DFT results

ωB97M-V/SMD//B3LYP-D4 with 12 explicit outer waters gives the [Cr(C2H3N3)(H2O)5]3+ cation in aqueous media (octahedral, quartet, ligand bound by 1 ring N, protonated at ring N; ligand, in any protonation state: 1,2,4-triazole) a total intrinsic atomic orbital charge on the outer waters of 0.91 e.

ωB97M-V/SMD//B3LYP-D4 with 12 explicit outer waters predicts that aqueous [Ti(C5HF6O2)(OH)3(H2O)] (octahedral, singlet, ligand bound by 2 carbonyl O; ligand, in any protonation state: hexafluoroacetylacetonate) has a total intrinsic atomic orbital charge on the outer waters of 0.13 e.